Simulation summary

Y12FeCo4Pb (No. 71), (001) surface plane; DFT-r2SCAN; surface formation energy 1.18 J/m²
hcp cobalt (No. 194), (0001) surface plane; DFT-r2SCAN; surface formation energy 2.18 J/m²; vs experimental value: Co (β (HCP), P63/mmc): mean surface energy = 2.1 J/m²